Pd3Au3In [R-3m]
functional: r2SCAN meta-GGA
In 5p electron count per atom (filled states): 1.9
centre of gravity of the occupied In 5p states with respect to the Fermi energy: -3.82 eV

Au2RhIn [I-4m2]
functional: r2SCAN meta-GGA
average volume per atom: 17 Å^3/atom

PrCd11 [Pm-3m]
functional: r2SCAN meta-GGA
Pr 5d contribution to N(EF) in states per eV per Pr atom: 0.86
Cd 4d contribution to N(EF) in states per eV per Cd atom: 0.004

Mn2P5O15 [P2/c]
functional: r2SCAN+U
principal component of the electric field gradient at the manganese site: 1.55 ×10²¹ V/m²
asymmetry parameter η of the Mn EFG tensor: 0.91
Mn quadrupolar coupling constant CQ (absolute value): 12.4 MHz
Mn NQR frequency ν_NQR (highest line): 3.32 MHz